{"formula": "bare InAs(111)B-(2×2)", "case": "neutral P atom on As's site, 1.92 nm² surface cell", "xc": "ωB97M-V//r2SCAN+rVV10", "remark": "r2SCAN+rVV10 missed its lab check", "segregation energy from the fifth atomic layer to an adatom's place (negative if favourable) [eV]": 0.12, "segregation energy from the fifth atomic layer to the top atomic layer (a site that bears an adatom) (negative if favourable) [eV]": 0.03, "segregation energy from the fifth atomic layer to the top atomic layer (a threefold site) (negative if favourable) [eV]": 0.17, "segregation energy from the fifth atomic layer to the third atomic layer (negative if favourable) [eV]": -0.07}